Calculated properties

DFT-PBEsol predicts that triclinic ZnCo3Te4O12 (P-1) (remark: not the ground state) has a net spin moment of 0.5 μB/atom.
r2SCAN+rVV10 predicts that orthorhombic iron nickel boride FeNiB (Ima2) has a net spin moment of 0.9 μB/atom.
N12 predicts that scheelite-type TmVO4(0 0 1) surface (5.5 Å slab) has a net spin moment of 0.3 μB/atom.
DFT-r2SCAN predicts that monoclinic Mn-Fe-Co compound MnFe2Co2 (C2/m) has a net spin moment of 2.5 μB/atom.
DFT-PBEsol predicts that the (100) surface of NaFe2Sb2 (I4/mmm) (5.2 Å film) has a net spin moment of 0.9 μB/atom.
r2SCAN+rVV10 gives the (110) surface of Cs2AgFeCl6 (Fm-3m) (14.3 Å film) (remark: not the ground state) a net spin moment of 0.5 μB/atom.
DFT-PBEsol predicts that tetragonal Mn-Ni-Al compound MnNi5Al2 (I4/mmm) has a net spin moment of 0.5 μB/atom.
DFT (LDA) predicts that trigonal chromium indium chloride Cr2InCl6(11-20) surface (P-31m) (6.2 Å slab) has a net spin moment of 0.8 μB/atom.